- InGaZnO4 in the amorphous state, O atom (bonded to 2 In, 1 Ga and 1 Zn; 2.42 Å from the defect) at interstitial H (charge +1; as a hydroxyl; nearest metals Zn at 2.3 Å, In at 2.5 Å, Zn at 2.6 Å, Ga at 2.6 Å and Zn at 2.8 Å): HSE06 on r2SCAN geometries (remark: such values missed their lab check; a learned potential made the glass) nuclear quadrupole coupling constant C_Q of ¹⁷O -2.18 MHz